Simulation summary

At the transition-state theory on rev-vdW-DF2//r2SCAN+rVV10 level, HfCl4 adsorbed on a full inhibitor layer of C6H6 (bound by C6H6 → C6H5* + ½ H2; 2.7 per nm²) on W(110) (clean surface) (1.48 nm² supercell, gas pressure 10 Pa) (remark: not checked against measurements; with estimated vibrations) shows a log10 of the equilibrium fractional coverage by the intact molecule, ignoring reactions (250 °C) of -9.7.
At the transition-state theory on optB88-vdW//r2SCAN+rVV10 level, (ethylcyclopentadienyl)(pyrrolyl)ruthenium adsorbed on a full inhibitor layer of acetylacetone (enol) (bound by Hacac + NH2* → C5H7O2* + NH3; 3.4 per nm²) on amorphous Si<sub>3</sub>N<sub>4</sub> film surface with NH<sub>2</sub> and NH site densities of 4.3 and 4.3 nm⁻², respectively (1.16 nm² supercell, gas pressure 10 Pa) (remark: not checked against measurements; one patch of a glass that a learned potential made; the slab has a lower form; with estimated vibrations) shows a log10 of the equilibrium fractional coverage by the intact molecule, ignoring reactions (250 °C) of -6.3.
According to transition-state theory on HSE06-D3(BJ)//r2SCAN+rVV10, MoF6 adsorbed on a full inhibitor layer of ethanol (bound by EtOH + OH* → C2H5O* + H2O; 5.4 per nm²), less one molecule per cell, on a-Al<sub>2</sub>O<sub>3</sub> with an OH site density of 7.2 sites/nm² (1.11 nm² supercell, gas pressure 10 Pa) (remark: not checked against measurements; one patch of a glass that a learned potential made; the slab has a lower form; with estimated vibrations) has a log10 of the equilibrium fractional coverage by the intact molecule, ignoring reactions (400 °C) of -10.3.
At the transition-state theory on optB88-vdW//r2SCAN+rVV10 level, bis(cyclopentadienyl)dimethylhafnium adsorbed on a-SiO<sub>2</sub> with an OH site density of 4.1 sites/nm² (1.45 nm² supercell, gas pressure 10 Pa) (remark: not checked against measurements; one patch of a glass that a learned potential made; the slab has a lower form) shows a log10 of the equilibrium fractional coverage by the intact molecule, ignoring reactions (250 °C) of -1.4.
At the transition-state theory on rev-vdW-DF2//r2SCAN+rVV10 level, HfCl4 adsorbed on a full inhibitor layer of iodoethane (bound by EtI → C2H5* + I*; 2.7 per nm²) on Cu(111) (clean surface) (1.48 nm² supercell, gas pressure 10 Pa) (remark: not checked against measurements; the inhibitors move aside, over an unknown barrier; with estimated vibrations) shows a log10 of the equilibrium fractional coverage by the intact molecule, ignoring reactions (250 °C) of -10.2.
At the transition-state theory on r2SCAN+rVV10 level, tricarbonyl(trimethylenemethane)ruthenium adsorbed on a full inhibitor layer of pivalic acid (bound by tBuCOOH → C5H9O2* + ½ H2; 3.8 per nm²), less one molecule per cell, on Ru(0001) (clean surface) (1.57 nm² supercell, gas pressure 10 Pa) (remark: not checked against measurements; it binds more strongly between the inhibitors; with estimated vibrations) shows a log10 of the equilibrium fractional coverage by the intact molecule, ignoring reactions (250 °C) of -9.1.
According to transition-state theory on HSE06-D3(BJ)//r2SCAN+rVV10, tetrakis(tert-butoxo)hafnium adsorbed on a full inhibitor layer of aniline (bound by aniline + OH* → C6H6N* + H2O; 4.2 per nm²) on a-HfO<sub>2</sub> with an OH site density of 6.7 sites/nm² (1.19 nm² supercell, gas pressure 10 Pa) (remark: not checked against measurements; crowded by its periodic images; one patch of a glass that a learned potential made; with estimated vibrations) has a log10 of the equilibrium fractional coverage by the intact molecule, ignoring reactions (250 °C) of -7.4.
According to transition-state theory on rev-vdW-DF2//r2SCAN+rVV10, Mo(CO)6 adsorbed on NH/TiN(111) (1 ML, adsorbed at the next-layer N sites) (0.93 nm² supercell, gas pressure 10 Pa) (remark: not checked against measurements) has a log10 of the equilibrium fractional coverage by the intact molecule, ignoring reactions (250 °C) of -9.6.